Simulation summary

Within ωB97M-V/C-PCM//B3LYP-D4, hydrolytic Si–Si scission of Si(OH)₃-Si(GeH₃)₃, a cluster model for SiGe, in water (in pure water, 3 extra waters treated explicitly, associative pathway other than the most favorable one found) (remark: this method missed its lab check) is found to have an activation free energy at 25 °C (largest rise from the reactants or any earlier minimum) of 89.6 kJ mol⁻¹.

Within r²SCAN+rVV10 on rev-vdW-DF2 geometries, an ordered monolayer of the thiol C6H6S (R-SH → RS* + ½ H2, R = phenyl) on clean Ir(111) (4.49 molecules/nm², 2 per cell) (remark: this kind of calculation missed its lab check; such changes were mostly too negative) is found to have an overlayer-induced change in work function ΔW of -2.06 eV.

A Mo dopant on an In site next to the H interstitial in bixbyite diindium trioxide (space group Ia-3) (6-fold O-coordinated In site, mean distance 2.19 Å, total magnetic moment 1 μB for q = +3 and 2 μB for q = +2) was studied in HISS (remark: the pair isn't bound at some charges; the host also self-traps holes; such values missed their lab check), where its vertical emission energy for recombination of a valence band hole with the defect in charge state +2 equals 1.09 eV and its vertical photoionization energy for hole emission from charge state +3 equals 3.50 eV.

Within HSE06 on r²SCAN+rVV10 geometries, tin-doped HfO₂ in the polar Pca2_1 phase, Sn on 6.25% of cation sites ((111) film, equibiaxial strain +2%, one SQS realization (Hf₃₀Sn₂O₆₄), lowest unconstrained path found for polarization switching in 32 f.u.) is found to have a calculated E_gap (at the transition state) of 5.34 eV.

Within transition-state theory on PBEsol, an isolated Si adatom on Pd(100) (remark: the same calculation in r2SCAN+rVV10 missed its lab check on barriers) is found to have a k_hop per path along the easiest direction (T = 25 °C) of 4e-17 s⁻¹, a k_hop per path along the easiest direction (T = 100 °C) of 3.1e-11 s⁻¹, a k_hop per path along the easiest direction (T = 250 °C) of 0.00016 s⁻¹ and a k_hop per path along the easiest direction (T = 400 °C) of 0.87 s⁻¹.

A surface Ti atom (bonded to 5 O, and to C of the adsorbate; 0.9 Å below the adsorbate-free surface's top heavy atom) beside the adsorbed product of the step ZnEt2 → ZnEt* + Et* on clean rutile TiO₂(110) surface (surface coverage 0.87 nm⁻²) was studied in r²SCAN ΔSCF on r²SCAN+rVV10 geometries (remark: its lab check passed, but had no case like this; the product may have lower forms; less sure, as electrons probably drifted into a level that the hole pulls down; less sure for a transition metal in a compound), where its EB(Ti 2p3/2) − EB(substrate Ti 2p3/2) equals -0.50 eV and its final-state contribution to the Ti 2p3/2 core-level shift relative to the substrate peak equals 0.14 eV.

an arsenic dangling bond with three Ga neighbours plus an added F atom, near the interface of a HfO₂ on GaAs(110) stack (1.1 Å into GaAs from interface 2, the lower-side (110) GaAs–HfO₂ interface) was studied in r2SCAN meta-GGA (remark: one site in one model; the site was built around H, so may be tight; a lower structure may be missing; the passivant doesn't stay bonded at the defect; the defect moves or rebonds away from this site; its depth differs with its charge; not checked against measurements), where its Eb(F) at constant q = -1 (vs. free F atom, Eb > 0 means bound) equals 5.04 eV, its binding energy of F in the p-type limit (EF at the GaAs VBM, free-atom reference, positive if bound) equals 5.04 eV, its binding energy with respect to free atomic fluorine for a mid-gap Fermi level in GaAs (positive means favourable) equals 5.34 eV and its F binding energy relative to the gas-phase atom (positive when bound, electron chemical potential at the GaAs CBM) equals 5.76 eV.

An O atom (neighbours Ga at 1.84 Å (which has 4 O), In at 2.16 Å (4 O), In at 2.19 Å (6 O), In at 2.44 Å (6 O); 2.66 Å from the defect) at an O vacancy (charge +2; the missing O was bonded to 2 In, 1 Ga and 1 Zn; nearest metals Zn at 2.3 Å, Ga at 2.3 Å, In at 2.4 Å, In at 2.4 Å and Zn at 3.7 Å) in InGaZnO₄ quenched into the amorphous state at 3 K ps⁻¹ was studied in r²SCAN with a full core hole (remark: such values missed their lab check; a learned potential made the glass), where its O K-edge XAS onset shift vs. the same atom in the defect-free structure equals -0.02 eV and its change in oxygen K-edge X-ray absorption centroid energy from that of the same atom without the defect equals 0.18 eV.

Within DFT (PBEsol), randomly placed Ta atoms on Ti sites in TiSi2 (space group Fddd) (2.9 per 100 lattice sites, or 9% of the Ti sites) is found to have an electronic density of states at the Fermi energy, N(EF) of 0.35 states/(eV atom).

Within PBEsol on HSE06 geometries, a C dopant on a N site next to a C dopant on a N site in orthorhombic disilicon dinitride oxide (space group Cmc2₁) (charge 0, spin 1, about C1 symmetry, nucleus: C with 3 Si at 1.80 to 1.81 Å, part of the defect, 2.88 Å from the atom with the most spin) is found to have a ¹³C isotropic hyperfine parameter a_iso of 24.7 MHz, an anisotropic ¹³C HFC A_aniso (A∥ = A_iso + 2A_aniso) of 30.9 MHz and a net unpaired spin inside the atomic Voronoi polyhedron of 0.732 electrons.

Within harmonic transition-state theory on optB88-vdW//rev-vdW-DF2, the reaction cyclo[C(CH)CCCHCH]* → CHC(C)CHCHC* on Al-terminated Ni2Al3(10-11) (remark: the same calculation in rev-vdW-DF2 missed its lab check on barriers; the saddle has no imaginary mode on a rigid slab; the barrier may be too low, as DFT didn't follow the whole path) is found to have a log10 kf(200 °C) in s⁻¹ of -0.1, a log10 kf(300 °C) in s⁻¹ of 2.2, a log10 kf(400 °C) in s⁻¹ of 3.8 and a log10 of the reverse rate constant in s⁻¹ at 300 °C of 5.2.

Within G0W0@ωB97X-D3(BJ)//ωB97X-D3(BJ), gaseous FeBr2(CO) (name: dibromo(carbonyl)iron) (remark: not checked against measurements) is found to have an IE of occupied level 19, numbered from the top with degenerate levels merged of 37.4 eV.

A La dopant on a Hf site next to a Ta dopant on a Hf site in orthorhombic hafnium(IV) oxide (space group Pca2₁) (charge +1, spin 1/2, about C1 symmetry, nucleus: O with 3 Hf at 2.03 to 2.15 Å, 4.54 Å from the atom with the most spin) was studied in r²SCAN on HSE06 geometries (remark: a lower, rearranged state exists; the electron may be partly the host's own; in a test radical the isotropic part was over 25% off the all-electron value), where its isotropic hyperfine parameter a for ¹⁷O equals -4.67 MHz and its anisotropic ¹⁷O hyperfine coupling constant b (A∥ = a + 2b) equals -5.10 MHz.

The etch step *NiBr + *Br → NiBr2(g) (the Ni is an adatom, and takes Br from the terrace) on Ni(111) with 1.2 Br per nm² on its terrace (0.83 nm² cell) was studied in r²SCAN+rVV10 (remark: the open-shell product is less sure), where its ZPVE correction to the reaction energy to the isolated products equals -0.02 eV.

R3c-LiNbO₃, 180° wall on (11-20) (180° Y wall under -3% basal-plane biaxial strain) was studied in r2SCAN meta-GGA (remark: not checked against measurements; the path didn't fully converge), where its domain-wall sideways-motion barrier per unit area (entire wall advancing one step) equals 54.8 mJ/m².

a ferroelectric o-phase (Pca21) Hf₀.₅Zr₀.₅O₂ (001) layer between two grounded Ti-terminated TiC (111) contacts (8 cation planes thick, ordered alloy, rock-salt TiC strained to fit the film, abrupt single-domain model, polarization counted from cubic fluorite, polarized from bottom to top, with one O moved from the film's outermost layer into the electrode at the top interface, one per 79 Å², neutral cell, planes counted from the interface that the polarization points away from) was studied in r²SCAN+rVV10 (remark: not checked against measurements; an electrode reconstructed; the defect may be spread over several sites; the film became distorted at an interface), where its Bader charge averaged over the cations in cation plane 1 equals 2.20 e, its Bader charge averaged over the cations in cation plane 2 equals 2.67 e, its Bader charge averaged over the cations in cation plane 3 equals 2.67 e, its Bader charge averaged over the cations in cation plane 4 equals 2.67 e, its Bader charge averaged over the cations in cation plane 5 equals 2.67 e and its Bader charge averaged over the cations in cation plane 6 equals 2.64 e.

Within r²SCAN+rVV10, a short-circuited Au(001)/PbTiO₃(001)/Au(001) capacitor with a tetragonal P4mm film (17 cation planes thick, TiO₂-terminated, fcc Au electrodes strained to the film, abrupt single-domain model) (remark: not checked against measurements; the electrode is strained by up to 5.7%; a band edge is near the Fermi level in r2SCAN+rVV10, so carriers may spill into the film) is found to have a polarization perpendicular to the film for the geometry of its central layers, taken at zero electric field of 75.6 μC/cm².

A C dopant on an O site next to a Si dopant on a Hf site in hafnium zirconate (space group Pc) (polar orthorhombic phase, Hf and Zr in alternate (001) planes, charge -1, spin 1/2, on the O site with 2 Hf and 2 Zr at a mean 2.19 Å, about C1 symmetry, nucleus: Zr with 6 O at 2.04 to 2.28 Å and 1 C at 2.33 Å, 2.33 Å from the atom with the most spin) was studied in PBEsol on HSE06 geometries (remark: this charge is never the stable one; the isotropic part lacks core polarization), where its axial hyperfine parameter b of ⁹¹Zr (defined by A∥ = a + 2b) equals -6.78 MHz.

Within optB88-vdW//rev-vdW-DF2, the reaction Co(iPr-amd)2* → Co(CH3CH(CH3)NC(CH2)NCH(CH3)CH3)(iPr-amd)* + H* on Co/Si-terminated CoSi2(110) (iPr-amd: N,N'-diisopropylacetamidinate) (remark: this method puts whole depositions too far uphill) is found to have a ΔE_rxn (species adsorbed separately) of -0.14 eV.

diffusion of the pair of substitutional Mg and a vacancy on Al sites along the (211) twin boundary in θ-CuAl2 was studied in RPBE (remark: not checked against measurements; a lower path may exist), where its migration barrier along [01-1] equals 1.00 eV, its Em (in-plane, ⊥ [01-1]) equals 1.00 eV, its lowest activation energy for migration along the boundary minus that in the bulk equals 0.05 eV and its migration barrier in the easiest direction minus the bulk's, plus the segregation energy equals -0.38 eV.

Within r²SCAN on r²SCAN+rVV10 geometries, a Ga atom (in C2H6Ga; bonded to 2 C, and to 2 O of the surface) of reacted GaMe3 (split into C2H6Ga (on O) and CH3 (on Ga)) on clean β-Ga₂O₃(010) surface (surface coverage 0.73 nm⁻²) (remark: the surface is metastable, as it has a lower form; other products may be lower) is found to have a Bader effective charge of gallium in the ground state of 1.49 e, a Q_Bader of Ga (final state, incl. core-hole charge) of 1.82 e and a Bader electrons gained by the adsorbate upon core-hole creation (overestimates the charge transfer) of 0.25.

TS3 for Si–N cleavage in Si(NH₂)F₂-N(SiH₃)₂ (Si3N4 cluster model) by H₂F₃⁻ in water (3 further explicit waters, etchant at 1 mol/L, associative path; at this point: Si-F forms and H transfer) was studied in ωB97M-V/SMD//B3LYP-D4, where its bond order (Wiberg) of the Si–N linkage to the departing fragment equals 0.70, its q_IAO(central Si) equals 1.94 e, its charge of the departing N atom in the intrinsic atomic orbital basis equals -1.35 e and its Wiberg bond order of the Si–F bond being formed equals 0.08.

An O atom (bonded to 1 In, 1 Ga and 2 Zn at 1.80 to 2.23 Å) in amorphous InGaZnO_x (In/Ga/Zn molar ratio 2/1/2) (no defects, quench #6) was studied in LAK on r²SCAN geometries (remark: such values missed their lab check; a learned potential made the glass), where its ¹⁷O QCC (C_Q) equals -2.49 MHz.

Within r²SCAN with semicore states, an In atom (bonded to 6 O at 2.07 to 2.29 Å) in amorphous InGaZnO_x (In/Ga/Zn molar ratio 10/1/1) (no defects, quench #6) (remark: such values missed their lab check, which had only other elements; a learned potential made the glass) is found to have a ¹¹⁵In quadrupole coupling C_Q (eQV_zz/h) of -172 MHz.

Within DFT-LDA, P42/nmc tetragonal Hf₀.₅Zr₀.₅O₂ containing 6.25% aluminum and 6.25% phosphorus on the metal sites (fully relaxed Hf₁₄Zr₁₄Al₂P₂O₆₄ supercell, one special quasi-random structure) (remark: the same calculation in r2SCAN+rVV10 missed its lab check; the tetragonal cell is distorted, and is tetragonal only on average) is found to have an energy referenced to the polar Pca21 structure of -102.6 meV per formula unit.

An O atom (neighbours Zn at 1.90 Å (which has 3 O), Zn at 1.97 Å (4 O), Zn at 2.02 Å (4 O), Zn at 2.05 Å (4 O); 2.74 Å from the defect) at an O vacancy (charge +2; the missing O was bonded to 1 Ga and 3 Zn; nearest metals Zn at 2.3 Å, Zn at 2.5 Å, Zn at 2.6 Å, Ga at 2.8 Å and Zn at 3.2 Å) in amorphous InGaZnO_x (In/Ga/Zn molar ratio 1/3/6) was studied in LAK with a full core hole on r²SCAN geometries (remark: such values missed their lab check; a learned potential made the glass; includes a lasting rearrangement of the glass), where its O K-edge XAS onset shift vs. the same atom in the defect-free structure equals 0.08 eV and its change in oxygen K-edge X-ray absorption centroid energy from that of the same atom without the defect equals -0.09 eV.

Within HSE06 hybrid DFT, the Ag interstitial in gallium mononitride (charge +2, spin 1/2, about Cs symmetry, nucleus: Ga with 4 N at 1.90 to 2.01 Å and 1 Ag at 2.57 Å, 2.01 Å from the atom with the most spin, mean of 2 alike) is found to have an e²qQ/h for ⁶⁹Ga of -30.3 MHz, an EFG asymmetry parameter η of 0.76, a net unpaired spin inside the atomic Voronoi polyhedron of -0.007 electrons, a s-orbital spin population in the atom's PAW sphere of -0.004 electrons, a p-projected spin magnetization within the atom's PAW sphere of -0.010 electrons and an integrated d spin density inside the atomic PAW sphere of 0.006 electrons.

Within r²SCAN+rVV10 with HSE06 band edges, an Au dopant on an Al site in aluminium antimonide (remark: such peaks were too low in GaN) is found to have a luminescence band maximum for radiative capture of a hole by the defect with charge -2 of 0.90 eV.

A vanadium dopant on a Zr site in baddeleyite (zirconium(IV) oxide) (overall spin moment 1 μB when the defect charge is 0, 2 μB when it is -1) was studied in HSE06 hybrid DFT, where its (0/−) charge transition level above the VBM equals 2.49 eV and its (0/−) charge transition level below the CBM equals 2.80 eV.

CH₂CH₂OH on Rh(111) with 1.3 hfac nm⁻² preadsorbed (1.57 nm² cell, hfac: hexafluoroacetylacetonate) was studied in rev-vdW-DF2, where its net adsorbate charge (Bader partitioning of the electron density) equals 0.00 e, its Δφ on adsorption equals -0.40 eV and its highest harmonic vibrational frequency of the adsorbate equals 3403 1/cm.

An ordered monolayer of the alkyne C8H6 (R-C≡CH → RCC* + ½ H2, R = phenyl) on clean Al(111) (3.63 molecules/nm², 1 per cell) was studied in rev-vdW-DF2, where its average number of molecule–surface bonds equals 3 per molecule and its mean d(C_mol–Al_surf) equals 2.22 Å.

Within harmonic transition-state theory on optB88-vdW//rev-vdW-DF2, the reaction Ru(cyclo[C(CH2CH2)CHCHCHCH])(EtCp)* → Ru(EtCp)* + cyclo[C(CH2CH2)CHCHCHCH]* on Al/Ru-terminated RuAl(110) (remark: the same calculation in rev-vdW-DF2 missed its lab check on barriers) is found to have a base-10 logarithm of the per-site reverse rate constant in s⁻¹ at 300 °C and unit coverages of 2.1.